TaVMoO8 in Cm, #8, -3% biaxial strain in the (100) plane by PET-OMat-S (machine-learned potential) -> cell volume per atom 13.2 Å3/atom